Calculated properties

Carbon-site chlorine complexed with the oxygen interstitial in 4H-silicon carbide in #186 (4H polytype, charge -1, Cs symmetry, atom: the defect's O, with 3 Si as neighbours) was studied in r2SCAN meta-GGA (remark: further local modes may be missing), where its single-atom (Einstein) wavenumber (stiffest axis, with all other atoms held) equals 871 cm-1, its single-atom (Einstein) wavenumber (middle axis, with all other atoms held) equals 547 cm-1 and its single-atom (Einstein) wavenumber (softest axis, with all other atoms held) equals 392 cm-1.
Within RPBE at r2SCAN's lattice, Be on Ga's site next to Zn on Ga's site in beta-Ga2O3 in C2/m (charge -1, at a 4-fold site of Ga and a 6-fold site of Ga, C1 symmetry, atom: the defect's Be, with 4 O as neighbours) is found to have a single-atom (Einstein) wavenumber (stiffest axis, with all other atoms held) of 667 cm-1.
Oxygen-site fluorine in low quartz (silica) (charge +1, C1 symmetry, atom: the defect's F, with 2 Si as neighbours) was studied in RPBE at r2SCAN's lattice, where its single-atom (Einstein) wavenumber (stiffest axis, with all other atoms held) equals 502 cm-1.
Hafnium-site silicon complexed with the nitrogen interstitial in monoclinic hafnia (charge +1, C1 symmetry, atom: the defect's Si, with 3 O and 1 N as neighbours) was studied in r2SCAN meta-GGA, where its single-atom (Einstein) wavenumber (stiffest axis, with all other atoms held) equals 700 cm-1, its single-atom (Einstein) wavenumber (middle axis, with all other atoms held) equals 600 cm-1 and its single-atom (Einstein) wavenumber (softest axis, with all other atoms held) equals 571 cm-1.
Substitutional carbon complexed with the hydrogen interstitial in diamond cubic silicon (charge -1, C3v symmetry, atom: the defect's H, with 1 C as neighbours) was studied in r2SCAN meta-GGA, where its single-atom (Einstein) wavenumber (stiffest axis, with all other atoms held) equals 2160 cm-1, its single-atom (Einstein) wavenumber (middle axis, with all other atoms held) equals 971 cm-1 and its single-atom (Einstein) wavenumber (softest axis, with all other atoms held) equals 967 cm-1.
Within r2SCAN meta-GGA, aluminum-site calcium complexed with the hydrogen interstitial in alpha-aluminum oxide (charge +2, C1 symmetry, atom: the defect's H, with 1 O as neighbours) is found to have a single-atom (Einstein) wavenumber (stiffest axis, with all other atoms held) of 3223 cm-1, a single-atom (Einstein) wavenumber (middle axis, with all other atoms held) of 1215 cm-1 and a single-atom (Einstein) wavenumber (softest axis, with all other atoms held) of 721 cm-1.
Within r2SCAN meta-GGA, B on Si's site next to C on N's site in β-Si3N4 in P63/m (charge +1, C1 symmetry, atom: the defect's C, with 1 N and 2 Si as neighbours) is found to have a single-atom (Einstein) wavenumber (stiffest axis, with all other atoms held) of 845 cm-1, a single-atom (Einstein) wavenumber (middle axis, with all other atoms held) of 702 cm-1 and a single-atom (Einstein) wavenumber (softest axis, with all other atoms held) of 507 cm-1.